{"formula": "hexagonal As1 Sc2 Te1", "sg": "No. 194", "xc": "r²SCAN", "electron phonon coupling lambda": 0.21, "three lowest branches share of lambda [%]": 11, "superconducting temperature [K]": 0.00, "superconducting temperature anisotropic [K]": 0.00, "Sommerfeld coefficient with phonon enhancement [mJ/(K² mol of formula units)]": 6.1, "states of both spins at Fermi level [per eV per atom]": 0.53}
{"formula": "monoclinic Ba2 Bi1 P1 Zn1", "sg": "No. 11", "xc": "r2SCAN+rVV10", "mean phonon frequency (Ba) [cm-1]": 79, "mean phonon frequency (Zn) [cm-1]": 133, "mean phonon frequency (Bi) [cm-1]": 66, "mean phonon frequency (P) [cm-1]": 226}
{"formula": "Ca3Cu2O4Cl2", "sg": "I4/mmm", "xc": "r²SCAN", "isochoric specific heat at 298 K [J/(g K)]": 0.618}
{"formula": "tetragonal Nd₂MoO₆", "sg": "No. 142", "case": "T/K = 600", "xc": "r²SCAN", "lattice thermal conductivity within one 100 nm grain (a) [W/(m K)]": 2.1, "lattice thermal conductivity within one 100 nm grain (b) [W/(m K)]": 2.1, "lattice thermal conductivity within one 100 nm grain (c) [W/(m K)]": 1.2}
{"formula": "tetragonal As1 Cr1 Mn1", "sg": "No. 129", "xc": "r²SCAN", "percent change of axes for 1 percent of volume (a)": 0.42, "percent change of axes for 1 percent of volume (c)": 0.15}
{"formula": "rhombohedral B3 Ba3 O9 Y1", "sg": "No. 148", "case": "T/K = 600", "xc": "r²SCAN", "frequency below which heat is carried in 100 nm grains (50%) [cm-1]": 46, "frequency below which heat is carried in 100 nm grains (90%) [cm-1]": 172}
{"formula": "HfCuGe2", "sg": "P4/nmm", "xc": "r²SCAN", "rms displacement at 298 K (Hf, c) [Å]": 0.064, "rms displacement at 298 K (Hf, perpendicular to c) [Å]": 0.064, "rms displacement at 298 K (Cu, c) [Å]": 0.085, "rms displacement at 298 K (Cu, perpendicular to c) [Å]": 0.081, "rms displacement at 298 K (Ge, c) [Å]": 0.081, "rms displacement at 298 K (Ge, perpendicular to c) [Å]": 0.070}
{"formula": "trigonal Ca1 H6 La1 Na1", "sg": "No. 143", "xc": "r²SCAN", "mean on site force constant (Na) [N/m]": 33, "mean on site force constant (Ca) [N/m]": 97, "mean on site force constant (La) [N/m]": 201, "mean on site force constant (H) [N/m]": 44}